Computed values

compound & symmetry & case & theory & remark & result \\
\hline
trigonal Pt$_{3}$ZrTeSe$_{7}$ & P3m1 & at p = 0.5 GPa & GFN1-xTB (tight binding) & doubtful: it relaxed to a cell whose proportions differ from the given one's by over 8% & volume 20.1 Å^3/atom \\
SrRhO6Br & P312 & - & DFT-r2SCAN & - & bulk modulus 106 GPa \\
Ni3Cu3Ga2 & Pmmm & +3% biaxial strain in the (010) plane, other dimensions held & DFT-r2SCAN & - & mean nearest-neighbor separation 2.544 Å; smallest first-neighbour distance of copper 2.549 Å; maximum first-shell Cu–neighbour separation r$_{max}$ 2.618 Å \\
hexagonal Hf$_{2}$S & P6$_{3}$/mmc & uniaxial strain ε = -0.8% along [1-100] & DFT-r2SCAN & doubtful & DOS within ~0.2 eV of E$_{F}$ 0.430 states/eV per atom \\